DFT results

Crystal, Space group, Case, Method, Remark, Result
IrAuSn4, P4/mmm, -, PET-OMat-S (machine-learned potential), -, volume per atom 24 Å^3/atom
SrMgO2, I41/amd, -, LDA, -, theoretical band gap 3.2 eV
Sr4Sb2O, I4mm, -1% uniaxial strain along [001], SevenNet-0+D3(BJ) (machine-learned potential), doubtful, volume per atom 30 Å^3/atom
Mo2GaC, C2/m, -, PBEsol, doubtful: it relaxed to a cell whose proportions differ from the given one's by over 8%, density of electronic states g(E) within roughly 0.2 eV on either side of the Fermi level 0.902 states/eV per atom; ⟨v_F⟩ 3.496 10⁵ m/s
Ba3LaO4, C2/m, -4.5% biaxial strain in the (001) plane, vdW-DF2, -, volume per atom 20 Å^3/atom
Ge2Si, Imma, -, HSE06, -, theoretical band gap 1.0 eV
OF2, I41/amd, at 1 GPa, PET-OMat-S+D3(BJ) (machine-learned potential), -, volume per atom 15 Å^3/atom
Tl2HfBr6, C2/m, -, PBEsol, without LO-TO splitting, highest phonon wavenumber at q = 0 (without LO–TO splitting) 201 cm-1
Rh2PtCu3, Pm, -, r²SCAN, -, density of electronic states g(E) within roughly 0.4 eV on either side of the Fermi level 1.044 states/eV per atom
TiW2CN2, Cm, -, BEEF-vdW, -, enthalpy of formation -0.7 eV/atom
Ca3Ga2O6, I4/mmm, at 9 GPa, r²SCAN, -, minimum optical phonon frequency ω_min at the Γ point (imaginary modes negative) 102.3 cm-1; average high-frequency dielectric constant 3.699; directionally averaged long-wavelength refractive index 1.923
CsKAg2ZrS4, P2, -, MACE-MPA-0 (machine-learned potential), -, maximum zone-centre phonon frequency ω_max of the modelled cell 347.4 cm-1
PbHg3Se2Te2, Cm, -, HSE06, -, volume per atom 33 Å^3/atom
Nb3Ru4Ir, I4/mmm, -, HSE06, without LO-TO splitting, highest phonon wavenumber at q = 0 (without LO–TO splitting) 214 cm-1
Rh2AgGe, P4/mmm, -, MS-B86bl, doubtful: it includes the strain energy of another functional's geometry, enthalpy of formation -0.1 eV/atom
rock-salt MgS, Fm-3m, -, PBEsol, -, polycrystalline transverse sound velocity 4.524 km/s; Θ_D (elastic) 575.3 K